{"compound": "PbSiGe2", "space_group": "P3m1, no. 156", "system": "biaxial ε_∥ = -0.75%, (0001) plane", "method": "DFT-PBE", "remark": "doubtful", "mean Fermi velocity [10⁵ m/s]": 4.704}